Computed values

Within SCAN+rVV10, rhombohedral BaBiO3 (uniaxial [0001] strain of -3%, laterally clamped) is found to have an energy difference ΔE with respect to the unstrained lattice of 9.020 meV per atom and a uniaxial stress (+ tensile, − compressive) of -5.667 GPa.
tetragonal Ba4 Br10 Pb1 in I4/m, tetragonal was studied in GLLB-SC (remark: doubtful), where its reciprocal of the direction-averaged inverse hole effective mass equals 1.136 mₑ.
Within CAM-B3LYP, monoclinic Hg1 Pb2 S2 Te1 in Cm, monoclinic is found to have a calculated minimum direct band gap of 4.209 eV.
Mn2FeAl5 in Amm2 was studied in SevenNet-l3i5 (machine-learned potential), where its B_0 equals 117 GPa.
monoclinic Co1 Sb1 Ti2 in P21/m, monoclinic was studied in PBEsol, where its Debye temperature (elastic) equals 368.7 K.
Within PBEsol, ZnTiO3 in R32 is found to have a relative energy vs. the R-3 ordering with 25% heteroatomic pairs of 49.00 meV per atom.
rhombohedral Al1 Cd2 O8 Sc3 in R-3m, rhombohedral (at the lattice parameters of Zn2Sc3AlO8) was studied in r2SCAN, where its mean nearest-neighbour distance equals 1.980 Å and its average nearest-neighbor distance at the 4-coordinate Cd site equals 2.105 Å.
Within PBEsol, rhombohedral Al9 Co1 Ru1 Ta1 in R3, rhombohedral is found to have a DOS near E_F (about ±0.4 eV) of 0.551 states/eV per atom, a spin polarisation near the Fermi level of -22.56 % and a maximum local spin moment of 1.045 Bohr magnetons.